First-principles data

At the PBE0-D3(BJ) on r2SCAN+rVV10 geometries level, one Xe atom in densified amorphous SiO2 (remark: not checked against measurements; the glass is a bond-switching model) shows an overall permeation barrier along the optimal minimum-energy path (MEP) through the glass, referenced to the isolated gas species (5-cell median) of 4.43 eV and a median diffusion activation energy ED (5 cells, maximum along the most favourable pathway through the glass, measured from the most stable site) of 3.84 eV.